Relaxed structures from a DFT study of W on Si's site at the perfect 60° dislocation in Si (Fd-3m)

They can include metastable forms and reference structures, such as a clean host or a free molecule. Learned potentials proposed many of the starting structures, and made any amorphous part.

The defect in the dipole's cell (Si575W, charge +2, net moment 1 μB), relaxed in r2SCAN:
576
Lattice="18.2425 -18.9558 -1.0481 21.6862 18.9558 0.6063 0 0 15.3992" pbc="T T T"
Si 23.834 -0.41 -0.201
Si 17.63 -2.761 -0.07
Si 19.814 -16.204 0.013
Si 22.101 -15.405 0.023
Si 20.056 -6.719 0.045
Si 22.271 -5.922 0.042
Si 15.477 -3.596 0
Si 22.115 -3.554 -0.042
Si 24.336 -2.745 -0.023
Si 15.469 -15.433 0.068
Si 15.635 -13.082 0.137
Si 22.273 -13.035 0.071
Si 17.842 -12.251 0.088
Si 24.548 -12.272 0.109
Si 17.894 -9.89 0.105
Si 24.597 -9.876 0.104
Si 20.107 -9.084 0.079
Si 13.503 -6.828 0.144
Si 26.85 -6.649 0.113
Si 15.647 -5.948 0.082
Si 29.114 -3.308 0.111
Si 11.297 -3.175 0.14
Si 13.547 -9.146 0.175
Si 26.854 -9.076 0.162
Si 29.101 -5.763 0.174
Si 11.348 -9.873 0.347
Si 10.889 -0.927 0.328
Si 31.53 -2.614 0.368
Si 32.117 -0.269 0.437
Si 9.13 -6.144 0.479
Si 38.774 -0.426 0.519
Si 34.43 0.412 0.526
Si 6.915 -6.789 0.601
Si 9.143 -3.858 0.59
Si 34.933 2.736 0.733
Si 4.989 -2.747 0.757
Si 30.817 3.882 0.919
Si 33.041 6.778 0.889
Si 5.427 -0.411 0.971
Si 7.703 0.311 1.038
Si 1.128 0.409 0.977
Si 30.825 6.16 1.034
Si 8.397 2.619 1.132
Si 28.606 9.859 1.134
Si 10.841 3.288 1.337
Si 10.842 5.742 1.292
Si 26.473 6.756 1.287
Si 13.089 9.057 1.31
Si 26.418 9.094 1.278
Si 24.303 13.063 1.345
Si 28.689 3.155 1.379
Si 17.679 5.91 1.425
Si 24.317 5.909 1.363
Si 13.095 6.631 1.354
Si 19.891 6.706 1.421
Si 19.838 9.07 1.395
Si 15.343 9.862 1.371
Si 22.05 9.871 1.367
Si 22.097 12.233 1.393
Si 15.388 12.258 1.372
Si 17.662 13.021 1.413
Si 24.457 15.416 1.422
Si 29.251 0.848 1.495
Si 15.624 2.724 1.488
Si 22.32 2.739 1.522
Si 17.835 3.545 1.505
Si 24.484 3.551 1.454
Si 17.823 15.391 1.466
Si 20.109 16.185 1.478
Si 13.976 -0.456 1.668
Si 20.546 -0.418 1.708
Si 27.261 -0.336 1.723
Si 16.116 0.388 1.654
Si 22.729 0.403 1.719
Si 18.747 -15.404 1.948
Si 18.759 -3.567 1.872
Si 25.56 -3.5 1.938
Si 14.377 -2.805 1.918
Si 20.947 -2.763 1.86
Si 16.508 -16.241 1.974
Si 18.928 -13.042 2.003
Si 21.168 -12.24 1.996
Si 21.224 -9.87 2.004
Si 16.805 -9.093 2.036
Si 23.463 -9.081 2.019
Si 16.744 -6.74 2.008
Si 23.428 -6.699 1.98
Si 18.93 -5.927 1.962
Si 25.666 -5.887 2.017
Si 12.363 -3.903 2.045
Si 27.825 -2.648 1.988
Si 14.594 -12.252 2.074
Si 14.622 -9.917 2.098
Si 27.977 -9.923 2.106
Si 30.233 -6.622 2.128
Si 12.439 -6.185 2.121
Si 32.52 -5.879 2.247
Si 10.242 -9.158 2.308
Si 32.641 -3.491 2.288
Si 10.233 -6.858 2.368
Si 34.982 -2.762 2.354
Si 35.461 -0.426 2.44
Si 31.366 0.714 2.448
Si 5.866 -5.966 2.547
Si 8.124 -2.95 2.548
Si 37.74 0.379 2.458
Si 5.937 -3.639 2.651
Si 33.99 3.637 2.687
Si 10.842 -0.892 2.773
Si 31.786 2.988 2.795
Si 34.077 5.962 2.788
Si 2.176 -0.399 2.902
Si 4.466 0.404 2.938
Si 8.562 -0.667 2.96
Si 4.949 2.741 2.996
Si 29.72 6.847 2.993
Si 29.7 9.145 3.044
Si 7.296 3.464 3.059
Si 7.42 5.855 3.091
Si 27.567 6.028 3.22
Si 9.71 6.597 3.193
Si 11.965 9.899 3.215
Si 25.321 9.908 3.2
Si 25.351 12.243 3.247
Si 12.149 2.624 3.317
Si 14.287 5.875 3.299
Si 21.015 5.912 3.347
Si 16.522 6.69 3.337
Si 23.206 6.711 3.293
Si 16.482 9.071 3.304
Si 23.144 9.069 3.279
Si 18.721 9.858 3.319
Si 18.771 12.227 3.335
Si 21.012 13.026 3.328
Si 18.999 2.746 3.448
Si 25.553 2.774 3.407
Si 14.397 3.493 3.377
Si 21.186 3.555 3.432
Si 27.634 3.697 3.386
Si 21.185 15.387 3.392
Si 23.428 16.218 3.372
Si 12.691 0.307 3.496
Si 17.226 -0.423 3.618
Si 19.393 0.399 3.607
Si 26.106 0.474 3.638
Si 23.936 -0.405 3.658
Si 15.489 -3.599 3.845
Si 22.113 -3.559 3.806
Si 17.639 -2.766 3.786
Si 24.333 -2.75 3.828
Si 19.815 -16.202 3.862
Si 15.471 -15.432 3.913
Si 22.098 -15.399 3.871
Si 22.271 -13.032 3.92
Si 17.848 -12.253 3.939
Si 20.107 -9.087 3.928
Si 20.055 -6.721 3.892
Si 15.647 -5.954 3.937
Si 22.269 -5.926 3.891
Si 11.22 -2.992 3.853
Si 15.639 -13.077 3.98
Si 24.545 -12.269 3.956
Si 17.895 -9.891 3.955
Si 24.595 -9.876 3.953
Si 26.852 -9.08 4.012
Si 13.517 -6.867 4.048
Si 26.846 -6.655 3.967
Si 29.1 -5.776 4.03
Si 29.101 -3.328 3.985
Si 13.551 -9.177 4.054
Si 11.345 -9.897 4.201
Si 31.523 -2.663 4.214
Si 9.139 -6.091 4.318
Si 6.923 -6.748 4.448
Si 9.136 -3.794 4.415
Si 38.782 -0.432 4.374
Si 32.143 -0.347 4.352
Si 34.449 0.401 4.381
Si 5.011 -2.749 4.622
Si 34.931 2.736 4.584
Si 33.026 6.752 4.744
Si 1.115 0.413 4.821
Si 30.806 3.8 4.793
Si 5.521 -0.422 4.862
Si 30.811 6.096 4.874
Si 7.869 0.29 4.976
Si 8.428 2.625 4.993
Si 28.601 9.902 4.986
Si 10.848 5.746 5.146
Si 26.43 6.85 5.104
Si 26.4 9.163 5.112
Si 10.857 3.296 5.197
Si 24.302 5.936 5.221
Si 13.1 6.633 5.205
Si 13.091 9.058 5.161
Si 19.838 9.072 5.245
Si 15.346 9.858 5.223
Si 22.052 9.871 5.213
Si 22.098 12.234 5.243
Si 15.393 12.251 5.227
Si 24.309 13.055 5.197
Si 15.614 2.725 5.333
Si 28.726 2.977 5.329
Si 24.447 3.582 5.315
Si 17.676 5.909 5.274
Si 19.891 6.706 5.269
Si 17.665 13.014 5.265
Si 17.831 15.38 5.32
Si 24.47 15.413 5.281
Si 20.111 16.18 5.328
Si 22.301 2.746 5.372
Si 17.83 3.54 5.353
Si 13.844 -0.5 5.49
Si 20.555 -0.418 5.539
Si 16.013 0.377 5.487
Si 22.722 0.405 5.527
Si 27.264 -0.332 5.643
Si 18.762 -3.572 5.725
Si 20.947 -2.764 5.708
Si 16.513 -16.238 5.822
Si 18.752 -15.407 5.8
Si 21.168 -12.244 5.849
Si 23.42 -6.709 5.831
Si 18.936 -5.931 5.813
Si 12.29 -3.733 5.808
Si 25.545 -3.516 5.788
Si 14.38 -2.807 5.756
Si 27.793 -2.651 5.847
Si 18.93 -13.045 5.856
Si 14.602 -12.273 5.927
Si 21.22 -9.875 5.855
Si 16.808 -9.095 5.887
Si 23.459 -9.089 5.87
Si 16.751 -6.74 5.859
Si 12.391 -6.058 5.936
Si 25.655 -5.898 5.87
Si 14.635 -9.947 5.957
Si 27.976 -9.922 5.957
Si 30.234 -6.625 5.985
Si 10.245 -9.137 6.146
Si 32.522 -5.885 6.1
Si 32.645 -3.498 6.148
Si 10.225 -6.836 6.206
Si 34.987 -2.766 6.205
Si 35.477 -0.433 6.302
Si 37.753 0.379 6.313
Si 31.373 0.656 6.303
Si 5.881 -5.952 6.407
Si 8.186 -2.947 6.422
Si 29.091 0.881 6.405
Si 5.981 -3.624 6.517
Si 34.004 3.63 6.549
Si 34.082 5.955 6.637
Si 2.143 -0.398 6.741
Si 31.818 2.943 6.654
Si 4.418 0.414 6.752
Si 4.942 2.744 6.84
Si 29.711 6.861 6.816
Si 8.764 -0.722 6.917
Si 7.293 3.477 6.9
Si 7.417 5.863 6.937
Si 29.705 9.159 6.876
Si 27.506 6.181 7.033
Si 9.708 6.601 7.043
Si 27.57 3.901 7.117
Si 23.197 6.729 7.148
Si 23.142 9.083 7.134
Si 11.966 9.898 7.068
Si 25.324 9.914 7.067
Si 25.362 12.25 7.107
Si 12.154 2.594 7.176
Si 25.565 2.786 7.232
Si 14.398 3.483 7.231
Si 14.287 5.868 7.152
Si 21.013 5.914 7.199
Si 16.521 6.687 7.19
Si 16.481 9.069 7.159
Si 18.72 9.857 7.172
Si 18.768 12.227 7.191
Si 21.008 13.023 7.18
Si 21.174 15.386 7.247
Si 23.412 16.216 7.217
Si 18.993 2.745 7.299
Si 21.177 3.554 7.283
Si 17.219 -0.42 7.433
Si 12.755 0.281 7.42
Si 19.396 0.397 7.434
Si 23.821 -0.409 7.494
Si 25.96 0.434 7.459
Si 17.629 -2.761 7.629
Si 19.811 -16.207 7.721
Si 22.099 -15.408 7.727
Si 20.051 -6.725 7.745
Si 22.263 -5.93 7.742
Si 15.477 -3.596 7.699
Si 22.106 -3.565 7.656
Si 24.315 -2.745 7.673
Si 15.487 -15.437 7.77
Si 15.641 -13.085 7.838
Si 22.272 -13.038 7.774
Si 17.846 -12.254 7.79
Si 24.546 -12.275 7.811
Si 17.894 -9.893 7.806
Si 24.595 -9.88 7.806
Si 20.104 -9.089 7.779
Si 13.503 -6.829 7.843
Si 26.844 -6.656 7.817
Si 15.647 -5.949 7.782
Si 29.096 -3.316 7.831
Si 11.299 -3.171 7.839
Si 13.546 -9.147 7.874
Si 26.851 -9.081 7.864
Si 29.097 -5.769 7.881
Si 11.347 -9.875 8.042
Si 10.891 -0.923 8.027
Si 31.53 -2.646 8.064
Si 9.131 -6.136 8.18
Si 32.205 -0.34 8.221
Si 6.915 -6.777 8.303
Si 9.145 -3.852 8.29
Si 38.759 -0.426 8.256
Si 34.48 0.391 8.253
Si 34.959 2.723 8.432
Si 4.988 -2.746 8.459
Si 30.795 3.854 8.602
Si 33.034 6.777 8.58
Si 5.425 -0.41 8.672
Si 7.702 0.311 8.739
Si 1.119 0.406 8.695
Si 30.819 6.137 8.696
Si 8.396 2.619 8.832
Si 28.598 9.874 8.835
Si 29.031 0.934 8.853
Si 28.636 3.183 9.021
Si 10.842 3.288 9.037
Si 10.842 5.741 8.992
Si 26.424 6.839 8.993
Si 13.09 9.055 9.012
Si 26.396 9.152 8.99
Si 24.303 13.061 9.046
Si 24.451 3.584 9.138
Si 17.68 5.911 9.127
Si 24.292 5.936 9.071
Si 13.097 6.63 9.054
Si 19.893 6.708 9.121
Si 19.838 9.072 9.097
Si 15.344 9.862 9.078
Si 22.05 9.874 9.068
Si 22.096 12.235 9.095
Si 15.388 12.259 9.089
Si 17.662 13.021 9.122
Si 24.456 15.414 9.123
Si 15.627 2.724 9.189
Si 22.303 2.746 9.221
Si 17.837 3.545 9.207
Si 17.82 15.391 9.187
Si 20.106 16.184 9.188
Si 13.979 -0.455 9.368
Si 20.528 -0.418 9.405
Si 27.176 -0.308 9.405
Si 16.121 0.388 9.354
Si 22.7 0.403 9.401
Si 18.756 -3.57 9.571
Si 25.544 -3.504 9.63
Si 14.379 -2.804 9.618
Si 20.942 -2.764 9.557
Si 16.497 -16.244 9.689
Si 18.74 -15.407 9.656
Si 18.924 -13.045 9.708
Si 21.164 -12.243 9.698
Si 21.22 -9.874 9.705
Si 16.8 -9.099 9.736
Si 23.458 -9.085 9.72
Si 16.741 -6.745 9.708
Si 23.421 -6.705 9.679
Si 18.926 -5.931 9.662
Si 25.656 -5.889 9.716
Si 12.364 -3.902 9.745
Si 27.785 -2.618 9.684
Si 14.582 -12.263 9.769
Si 14.616 -9.926 9.795
Si 27.975 -9.925 9.808
Si 30.23 -6.628 9.832
Si 12.44 -6.184 9.819
Si 10.243 -9.156 10.003
Si 32.51 -5.867 9.961
Si 32.613 -3.471 10.02
Si 31.12 0.697 10.031
Si 10.234 -6.857 10.066
Si 34.958 -2.754 10.07
Si 8.126 -2.948 10.248
Si 35.392 -0.413 10.223
Si 37.697 0.38 10.198
Si 5.866 -5.963 10.251
Si 5.939 -3.637 10.353
Si 31.786 2.917 10.434
Si 33.979 3.611 10.367
Si 10.844 -0.892 10.472
Si 34.066 5.94 10.472
Si 2.179 -0.402 10.611
Si 4.468 0.403 10.642
Si 8.565 -0.666 10.659
Si 4.949 2.74 10.699
Si 29.723 6.841 10.661
Si 29.704 9.142 10.731
Si 7.296 3.463 10.76
Si 7.42 5.854 10.792
Si 27.545 6.098 10.893
Si 9.71 6.596 10.894
Si 11.965 9.896 10.916
Si 25.314 9.926 10.921
Si 12.15 2.624 11.017
Si 27.605 3.787 11.022
Si 14.288 5.874 11
Si 16.523 6.689 11.04
Si 23.197 6.724 11.002
Si 16.483 9.069 11.009
Si 23.14 9.079 10.988
Si 18.722 9.857 11.023
Si 18.772 12.226 11.041
Si 25.348 12.255 10.961
Si 21.013 13.024 11.032
Si 25.552 2.786 11.065
Si 14.399 3.492 11.078
Si 21.187 3.557 11.136
Si 21.012 5.915 11.054
Si 21.185 15.386 11.099
Si 23.429 16.214 11.076
Si 12.693 0.307 11.197
Si 19.001 2.746 11.155
Si 17.227 -0.424 11.323
Si 23.895 -0.401 11.339
Si 19.395 0.398 11.312
Si 26.049 0.47 11.306
Si 15.488 -3.603 11.545
Si 22.111 -3.558 11.504
Si 17.638 -2.768 11.487
Si 24.326 -2.74 11.523
Si 19.814 -16.202 11.566
Si 15.437 -15.44 11.619
Si 22.097 -15.398 11.573
Si 22.27 -13.032 11.621
Si 17.834 -12.258 11.639
Si 20.102 -9.089 11.628
Si 20.053 -6.723 11.592
Si 15.643 -5.959 11.637
Si 22.267 -5.925 11.59
Si 11.22 -2.993 11.552
Si 15.621 -13.084 11.681
Si 24.544 -12.27 11.657
Si 17.889 -9.895 11.655
Si 24.593 -9.877 11.653
Si 26.848 -9.08 11.712
Si 13.513 -6.874 11.747
Si 26.839 -6.656 11.664
Si 29.087 -5.778 11.724
Si 29.081 -3.335 11.663
Si 13.545 -9.187 11.752
Si 11.338 -9.912 11.894
Si 31.456 -2.598 11.923
Si 9.141 -6.094 12.017
Si 6.926 -6.755 12.146
Si 9.137 -3.796 12.115
Si 38.778 -0.431 12.085
Si 31.778 -0.212 12.129
Si 34.232 0.429 12.12
Si 5.014 -2.749 12.324
Si 34.885 2.727 12.29
Si 30.85 3.757 12.433
Si 33.019 6.732 12.43
Si 1.113 0.413 12.526
Si 30.806 6.062 12.533
Si 5.53 -0.423 12.562
Si 7.874 0.29 12.676
Si 8.431 2.625 12.693
Si 28.608 9.891 12.68
Si 28.777 2.85 12.799
Si 10.848 5.745 12.846
Si 26.436 6.846 12.805
Si 26.406 9.163 12.828
Si 10.857 3.296 12.896
Si 24.306 5.938 12.924
Si 13.1 6.632 12.905
Si 13.091 9.056 12.861
Si 19.838 9.069 12.949
Si 15.344 9.86 12.925
Si 22.051 9.872 12.921
Si 22.099 12.234 12.948
Si 15.389 12.255 12.931
Si 24.309 13.057 12.909
Si 15.614 2.723 13.035
Si 24.475 3.583 12.987
Si 17.676 5.906 12.978
Si 19.89 6.703 12.975
Si 17.662 13.017 12.967
Si 17.822 15.384 13.025
Si 24.473 15.414 12.987
Si 20.106 16.182 13.031
Si 22.319 2.754 13.076
Si 17.831 3.538 13.057
Si 13.844 -0.502 13.191
Si 27.308 -0.277 13.208
Si 16.013 0.375 13.19
Si 22.729 0.413 13.225
Si 20.561 -0.415 13.252
Si 18.764 -3.572 13.426
Si 20.95 -2.762 13.408
Si 16.496 -16.237 13.52
Si 18.741 -15.405 13.498
Si 21.166 -12.241 13.548
Si 23.428 -6.695 13.53
Si 18.934 -5.931 13.513
Si 12.289 -3.737 13.508
Si 25.563 -3.479 13.48
Si 14.379 -2.81 13.456
Si 27.815 -2.599 13.522
Si 18.925 -13.043 13.554
Si 14.579 -12.285 13.627
Si 21.222 -9.87 13.555
Si 16.8 -9.1 13.586
Si 23.463 -9.08 13.57
Si 16.749 -6.744 13.559
Si 12.39 -6.062 13.635
Si 25.665 -5.874 13.568
Si 14.626 -9.956 13.657
Si 27.976 -9.92 13.655
Si 30.231 -6.622 13.676
Si 10.25 -9.147 13.843
Si 32.513 -5.862 13.794
Si 32.618 -3.465 13.833
Si 10.224 -6.843 13.904
Si 34.967 -2.75 13.898
Si 35.409 -0.407 13.971
Si 37.713 0.384 14
Si 5.884 -5.96 14.106
Si 8.186 -2.95 14.122
Si 5.983 -3.63 14.216
Si 30.793 0.757 14.168
Si 33.941 3.605 14.25
Si 34.054 5.934 14.336
Si 2.157 -0.397 14.434
Si 4.428 0.415 14.448
Si 31.738 2.917 14.373
Si 4.947 2.746 14.538
Si 29.771 6.84 14.502
Si 8.764 -0.724 14.617
Si 7.295 3.478 14.6
Si 7.418 5.864 14.636
Si 29.711 9.146 14.571
W 28.313 1.421 14.716
Si 27.581 6.14 14.692
Si 9.709 6.602 14.742
Si 27.609 3.83 14.838
Si 23.146 9.076 14.837
Si 11.965 9.901 14.765
Si 25.331 9.902 14.779
Si 25.366 12.242 14.815
Si 12.152 2.592 14.876
Si 25.578 2.76 14.909
Si 14.395 3.482 14.931
Si 14.284 5.866 14.852
Si 21.018 5.911 14.903
Si 16.518 6.685 14.889
Si 23.206 6.72 14.853
Si 16.48 9.066 14.856
Si 18.718 9.855 14.871
Si 18.769 12.224 14.887
Si 21.008 13.022 14.88
Si 21.177 15.384 14.943
Si 23.414 16.22 14.916
Si 19 2.744 15.001
Si 21.188 3.551 14.986
Si 17.222 -0.42 15.137
Si 12.752 0.279 15.12
Si 19.401 0.398 15.142
Si 26.017 0.356 15.124
